Crystal; Space group; System; Method; Remark; Result
I8MgPb3; P2/m, no. 10; 2D sheet, N = 2 layers; PBE+D3(BJ); -; "mean NN distance 3.105 angstrom; out-of-plane distance between the outermost atoms 10.94 angstrom; mean layer spacing 6.959 angstrom"
BiSeI; Pnma; neutral I-on-Se antisite, 24-atom cell, from the pure elements; SevenNet-l3i5 (machine-learned potential); doubtful: it includes the strain energy of another functional's geometry; formation enthalpy 0.48 eV
cubic BP (110) surface; -; slab thickness = 14.4 Å; DFT-PBEsol; -; surface energy σ 2.21 J/m2
NaSc2AgO4; C2/m; (010) surface, 6.4 Å film; DFT (LDA); -; CBM depth below vacuum 2.41 eV